Calculated properties

Hf2TiRh2NiAl3 (Amm2, orthorhombic), neutral Al vacancy defect (Vac_{Al}) (4-fold site), 27-atom cell, from the pure elements by GGA-PBEsol → formation energy 2.98 eV
UPd5Al2 (Fmmm), neutral Al vacancy, 32-atom cell, from the pure elements by SevenNet-0 (machine-learned potential) → formation energy 1.46 eV
Nb2MoAl3N6 (P3m1, trigonal), neutral Al vacancy defect (Vac_{Al}) (site 3 of 3), 48-atom cell, from the pure elements by r²SCAN → formation energy 6.09 eV
PbSnSSe (Cm, monoclinic), neutral Se vacancy defect (Vac_{Se}) (site 2 of 2), 36-atom cell, from the pure elements by SOGGA11 (remark: doubtful: it includes the strain energy of another functional's geometry) → formation energy 2.27 eV
Ba3WO5Cl2 (P2_1/m, monoclinic), neutral W vacancy defect (Vac_{W}), 44-atom cell, from the pure elements by r²SCAN+D3(BJ)-ATM (remark: doubtful: it includes the strain energy of another functional's geometry) → formation energy 14.07 eV
WMoSiGe3 (Cm), neutral Ge vacancy (next to 3 Ge, 3 Mo, 2 Si and 2 W), 36-atom cell, from the pure elements by HSE (remark: doubtful: it includes the strain energy of another functional's geometry) → formation energy 2.26 eV
TiAgAl3 (R3m, rhombohedral), neutral Al antisite on the Ti site (Al_{Ti}), 35-atom cell, from the pure elements by r²SCAN → formation energy -0.17 eV
InGa6P3As4 (P1, triclinic), neutral P antisite on the As site (P_{As}) (site 4 of 4), 28-atom cell, from the pure elements by PBEsol+D3(BJ) (remark: doubtful: it includes the strain energy of another functional's geometry) → formation energy -0.09 eV
TiTa3Nb2C3 (P3m1), neutral Nb-on-Ta antisite (site 3 of 3), 36-atom cell, from the pure elements by MS-PBEl (remark: doubtful: it includes the strain energy of another functional's geometry) → formation energy 0.05 eV
CsMgAgSe2 (C2/m, monoclinic), neutral Mg vacancy defect (Vac_{Mg}), 30-atom cell, from the pure elements by DFT-LDA → formation energy 3.54 eV
CrAu3 (I4/mmm, tetragonal), neutral Au vacancy defect (Vac_{Au}) (site 2 of 2), 32-atom cell, Au-rich by r²SCAN+rVV10 (remark: doubtful: it includes the strain energy of another functional's geometry) → formation energy 1.08 eV
HfZr12Zn3 (P4/mmm), neutral Zr vacancy (site 2 of 5), 32-atom cell, from the pure elements by HSE (remark: doubtful: it includes the strain energy of another functional's geometry) → formation energy 1.48 eV
Ca2MgPt4Sn3 (P-4m2, tetragonal), neutral Sn antisite on the Ca site (Sn_{Ca}), 30-atom cell, from the pure elements by SevenNet-0 (machine-learned potential) → formation energy 1.87 eV
CaZrTi2O7 (C2, monoclinic), neutral O vacancy defect (Vac_{O}) (site 4 of 4), 33-atom cell, from the pure elements by DFT-LDA (remark: doubtful: it includes the strain energy of another functional's geometry) → formation energy 6.41 eV
C14 Be2W (P63/mmc), neutral Be vacancy (site 1 of 2), 36-atom cell, W-rich by GGA-PBEsol → formation energy 2.49 eV
NiBiSe (P213), neutral Se-on-Bi antisite, 24-atom cell, from the pure elements by r²SCAN+rVV10 → formation energy 0.23 eV
Fe2Co2PtNi (P3m1), neutral Pt-on-Ni antisite, 36-atom cell, from the pure elements by HSE (remark: doubtful: it includes the strain energy of another functional's geometry) → formation energy -0.20 eV
YbRu2Ge2 (I4/mmm, tetragonal), neutral Yb vacancy defect (Vac_{Yb}), 25-atom cell, from the pure elements by GGA-PBEsol → formation energy 4.17 eV
Zr2Pt9Sn (P4/mmm), neutral Sn-on-Pt antisite (site 2 of 4), 24-atom cell, from the pure elements by GGA-PBEsol → formation energy 2.42 eV
ordered In0.125Ga0.875P (Amm2, orthorhombic), neutral Ga vacancy defect (Vac_{Ga}) (site 3 of 4), 32-atom cell, from the pure elements by r²SCAN → formation energy 4.67 eV
Y2NiSi3 (P6/mmm, hexagonal), neutral B in an interstitial position (B_{i}), 24-atom cell, from the pure elements by r²SCAN → formation energy 1.29 eV
In7PAs4Sb2 (R3m, rhombohedral), neutral As antisite on the In site (As_{In}) (site 3 of 7), 42-atom cell, from the pure elements by SevenNet-0 (machine-learned potential) → formation energy 0.45 eV
ScFe5Ga7 (Imm2), neutral H interstitial, 26-atom cell, from the pure elements by r²SCAN → formation energy 0.40 eV
MoPt2Si3 (Pmc21), neutral Pt vacancy (10-fold site), 24-atom cell, from the pure elements by GGA-PBEsol → formation energy 2.48 eV